Calculated properties

crystal  symmetry  system  theory  remark  result
GaAlNAs  P2221  -1% biaxial strain in the (010) plane  r2SCAN meta-GGA  doubtful: the average over energy may be far from the value at the Fermi level itself, and can even change the other way  average DOS within approximately ±0.2 eV of the Fermi level 0.147 states/eV per atom
Sc2C  P-3m1  +0.5% biaxial strain in the (0001) plane  WC  -  average DOS within approximately ±0.2 eV of the Fermi level 0.933 states/eV per atom; avg. Fermi velocity vF 2.097 10⁵ m/s; strain energy per atom 0.723 meV per atom; average in-plane stress (σxx + σyy)/2 (tensile > 0) 1.217 GPa